First-principles data

formula	symmetry	case	method	remark	log10 permeability in atoms/(m·s) at 100 °C	log10 permeability in atoms/(m·s) at 400 °C	log10 permeability in atoms/(m·s) at 800 °C
Ni2Al3	P-3m1	O migration by the interstitial mechanism, in the fastest direction, within the (001) plane, under 1 bar each of H2O and H2, as if the solution stayed dilute and no compound formed	PBEsol + harmonic transition-state theory on rescaled r2SCAN geometries and vibrations	not checked against measurements; a lower path may have been missed; reaching this path from the most stable site may cost more; beyond the dilute limit, so only a formal value	9.3	14.0	16.4